Computed values

Calculations on the band of the Si-O stretch of O bonded to Hf and Si (one mode per cell) at the reacting site after the step O-H* + Hf(MeCp)2Me(OMe) → O-Hf(MeCp)2(OMe)* + CH4 on alpha-cristobalite SiO₂ (101) surface carrying 4.9 × 10¹⁴ single silanols/cm² (1.6 nm² supercell) with rev-vdW-DF2 (remark: the product may have lower forms) yield an average interatomic distance in the bonds that stretch of 1.610 Å.